Calculated properties

α-cristobalite SiO2(101) with 4.9 single silanols per nm², band of the O-H stretch of weakly hydrogen-bonded OH bonded to Hf and Si (one mode per cell) at the reacting site after the step B-O-H* + HfCl4 → B-O-HfCl3* + HCl (earlier: BCl3 binds at O-H and loses Cl as HCl, then H2O replaces the grafted group's Cl with OH, releasing HCl (twice)), 1.6 nm² cell by rev-vdW-DF2 (remark: not checked against measurements; the product may have lower forms) → infrared intensity (per cell, field normal to the surface) 56 km/mol